Computed values

monoclinic Fe2Pt2Ni3 [C2/m, #12]
functional: DFT-PBEsol
E_f: -0.12 eV atom⁻¹

YbPd5 [P6/mmm]
functional: SevenNet-0 (machine-learned potential)
E_f: -0.44 eV atom⁻¹

monoclinic Fe10SnPb [C2/m, #12]
functional: SOGGA
remark: doubtful: it includes the strain energy of another functional's geometry
E_f: 0.14 eV atom⁻¹

VRuGa [I4mm]
functional: DFT-r2SCAN
E_f: -0.39 eV atom⁻¹

monoclinic Mg4WTe3O16 [C2, #5]
functional: DFT-r2SCAN
E_f: -2.06 eV atom⁻¹

In3GaScAlP6 [C2]
functional: DFT-HSE06
E_f: -0.53 eV atom⁻¹

cubic Nb4Co4Si3Ge [P-43m, #215]
functional: MACE-MPA-0 (machine-learned potential)
E_f: -0.48 eV atom⁻¹

tetragonal CdSn3Se4 [P4/mmm, #123]
functional: optPBE-vdW
remark: doubtful: it includes the strain energy of another functional's geometry
E_f: -0.46 eV atom⁻¹

InGa3N2Sb2 [C2]
functional: SOGGA11
remark: doubtful: it includes the strain energy of another functional's geometry
E_f: 0.12 eV atom⁻¹

Ag2Al2S3Te [C2]
functional: PET-OMAD-S (machine-learned potential)
E_f: -0.62 eV atom⁻¹

monoclinic Pb3Sn3Se2Te4 [C2/m, #12]
functional: DFT-HSE06
E_f: -0.40 eV atom⁻¹

alpha-Ti2O3
functional: OFR2
remark: doubtful: it includes the strain energy of another functional's geometry
E_f: -3.04 eV atom⁻¹
measured: formation enthalpy -367 kcal/mol (298 K)

monoclinic InGaSe3 [P2_1/m, #11]
functional: rVV10
E_f: -0.43 eV atom⁻¹

orthorhombic Mg3V2O8 [Cmce, #64]
functional: r²SCAN+rVV10
E_f: -2.88 eV atom⁻¹

HfTi11N16 [Pm]
functional: DFT-HSE06
E_f: -1.50 eV atom⁻¹

rhombohedral Zr2V3W [R-3m, #166]
functional: DFT-HSE06
E_f: 0.01 eV atom⁻¹